First-principles data

When ordered Mg0.75Cd0.25Te (114) in P-4m2, No. 115 (Mg3CdTe4-terminated, with Mg3CdTe4 beneath, from the bulk band edges) is calculated with HSE06, the CBM depth below vacuum is 3.42 eV.
When BeAg2SiTe4 (110) in I-4, No. 82 (terminated by half a plane of AgBe, with Te beneath, from the bulk band edges) is calculated with r²SCAN+rVV10, the CBM depth below vacuum is 4.17 eV.
When the (111) surface of Tl3NbSe4 in I-43m (ending in 3 Se over Tl3Nb and 3 Se, from the bulk band edges) is calculated with HSE06, the CBM depth below vacuum is 3.64 eV.
We ran r²SCAN on inverse spinel Ga2CuO4 (101) in Imma, No. 74 (terminated by half a plane of Cu, with Ga beneath, from the bulk band edges) and found that its CBM depth below vacuum is 4.22 eV.
We ran HSE06 on MgBa2Si2O7 (001) in C2/c, No. 15 (Ba-terminated, with O beneath, from the bulk band edges) and found that its CBM depth below vacuum is 0.93 eV.
When VBaTlO4 (100) in Pnma, No. 62 (Tl-terminated, with 3 O (out of VO3), V (out of VO3) and Ba2O2 beneath, from the bulk band edges) is calculated with r²SCAN, the CBM depth below vacuum is 2.68 eV.
When 2H-SiC (10-10) (SiC-terminated, with SiC beneath, from the bulk band edges) is calculated with HSE06, the CBM depth below vacuum is 2.97 eV. When SiC (6H, P63mc) is measured, the electron affinity is 3.7 eV (300 K).
We ran r²SCAN on the (110) surface of chalcopyrite BeSnAs2 in I-42d (ending in As over BeSn, from the bulk band edges) and found that its CBM depth below vacuum is 4.11 eV.
We ran HSE06 on CaF2 (001) in Pnma, No. 62 (F-terminated, with Ca beneath, from the bulk band edges) and found that its CBM depth below vacuum is -0.94 eV.
When the (112) surface of CaAg2ZrF8 in I-4 (ending in F over F and F, from the bulk band edges) is calculated with r²SCAN, the CBM depth below vacuum is 3.62 eV.
When AlAsO4 (10-11) in P3_121, No. 152 (terminated by half a plane of Al, with AlO beneath, from the bulk band edges) is calculated with r²SCAN, the CBM depth below vacuum is 4.33 eV.
When Cu7LaO12 (211) in Im-3, No. 204 (O-terminated, with LaCu3 beneath, from the bulk band edges) is calculated with r²SCAN, the CBM depth below vacuum is 4.44 eV.
When Ga4InCuSe8 (103) in P-42m, No. 111 (Se-terminated, with Se and Ga beneath, from the bulk band edges) is calculated with r²SCAN+rVV10, the CBM depth below vacuum is 4.82 eV.
When SnBeAsP (010) in Cc, No. 9 (P-terminated, with Be beneath, from the bulk band edges) is calculated with HSE06, the CBM depth below vacuum is 4.01 eV.
When CdCu2SiTe2S2 (110) in C2, No. 5 (terminated by half a plane of Te, with Cu beneath, from the bulk band edges) is calculated with HSE06, the CBM depth below vacuum is 4.16 eV.
We ran HSE06 on Si2BP (112) in I-42d, No. 122 (Si-terminated, with Si and BP beneath, from the bulk band edges) and found that its CBM depth below vacuum is 4.71 eV.
We ran HSE06 on In2Ba3P4 (110) in C2/c, No. 15 (InP-terminated, with Ba beneath, from the bulk band edges) and found that its CBM depth below vacuum is 2.05 eV.
When Ir2SrO6 (2-1-14) in P-31m, No. 162 (terminated by SrO (out of SrIr2O2), with 2 O, Ir2O (out of SrIr2O2) and 2 O beneath, from the bulk band edges) is calculated with HSE06, the CBM depth below vacuum is 4.24 eV.
We ran HSE06 on Zn2CdMgTe4 (102) in I-42m, No. 121 (Zn2CdMgTe4-terminated, with Zn2CdMgTe4 beneath, from the bulk band edges) and found that its CBM depth below vacuum is 3.58 eV.
We ran r²SCAN+rVV10 on PdCs2H4 (201) in P4_2/mnm, No. 136 (H-terminated, with half a plane of Cs, H and Pd beneath, from the bulk band edges) and found that its CBM depth below vacuum is 1.27 eV.
When Ga2Sr3As4 (110) in C2/c, No. 15 (terminated by half a plane of Sr, with As beneath, from the bulk band edges) is calculated with r²SCAN+rVV10, the CBM depth below vacuum is 1.98 eV.
We ran r²SCAN on MoO3 (100) in Pna2_1, No. 33 (O-terminated, with half a plane of O and Mo beneath, from the bulk band edges) and found that its CBM depth below vacuum is 6.37 eV. Experimentally, MoO3 (Pnma) has an electron affinity of 6.4 eV.
When Zr7Ba2O16 (10-11) in R-3, No. 148 (Zr-terminated, with O beneath, from the bulk band edges) is calculated with HSE06, the CBM depth below vacuum is 0.24 eV.
When BaCa6O17P4 (11-26) in R-3m, No. 166 (terminated by half a plane of O, with Ca, O, half a plane of O and O beneath, from the bulk band edges) is calculated with r²SCAN, the CBM depth below vacuum is 1.22 eV.